First-principles data

Formula  Space group  Case  Functional  Remark  Result
RuPdSi4  R-3m  -  PBEsol  -  DOS near EF (about ±0.4 eV) 0.351 states/eV per atom
24H-CdI2  P3m1  sheet, 4 layers  optB88-vdW  -  directionally averaged hole effective mass (harmonic mean) 0.793 m0
InGaAl2O6  Cm  -  PBE  doubtful  directionally averaged hole effective mass (harmonic mean) 3.528 m0
chalcopyrite lithium indium telluride  I-42d  -  MACE-MPA-0 (machine-learned potential)  -  V/N 33.4 Å^3/atom
platinum ditelluride  -  slab cut parallel to the (10-10) plane, t ≈ 10 Å, outermost Te atoms replaced with S  PBEsol  -  DOS near EF (about ±0.2 eV) 0.627 states/eV per atom
InGa4AlN6  P3m1  neutral In antisite on the Ga site (In_Ga) (site 2 of 4), 36-atom supercell  PBE  -  mean outward NN displacement Δr around the defect 0.158 Å; maximum host-atom displacement 0.187 Å
(10-10)-oriented Zr2CO surface  R-3m  d_slab = 4.7 Å  PBE  -  computed band gap 0.00 eV
CuI  R3m  Zn substituting for Cu (site 4 of 4), 25% Zn  rSCAN  -  net spin magnetisation per cell 0.994 μB; highest spin magnetic moment among all atomic sites 0.300 μB
(100)-oriented Ag2SnTe3 surface  Imm2  d_slab = 6.8 Å  PBEsol  -  surface formation energy 0.30 J/m²
bridgmanite (magnesium metasilicate)  -  (001) surface, d_slab = 4.8 Å  LDA  -  E_vac − E_CBM 2.90 eV
(100)-oriented VW3Ge2Si6 surface  C2/m  d_slab = 3.9 Å  PBE  -  DOS near EF (about ±0.2 eV) 1.025 states/eV per atom
YBi2SbS6  Cm  sheet, 2 layers  PBE+D3(BJ)  -  energy of cleavage 0.34 J/m²
Li2TaNbO6  R-3  (11-20) surface, 10.4 Å film  HSE06@PBE  doubtful: the cells may differ in a second way, such as a distortion that only some of them made, so their differences needn't come from the stated change  computed band gap 5.18 eV
HfMoSi  Pnma  (001) surface, 12.2 Å film  PBEsol  -  surface formation energy 2.65 J/m²
barium tin oxide  Cmmm  neutral O-site vacancy (V_O) (site 1 of 2), (110) biaxial strain ε = -1.2%, 30-atom cell, relative to the pure elements  MACE-MPA-0 (machine-learned potential)  -  E_form 4.00 eV
(010)-oriented Sb4SeTe5 surface  Cm  d_slab = 4.2 Å  PBE  -  ionization potential (IP) 5.00 eV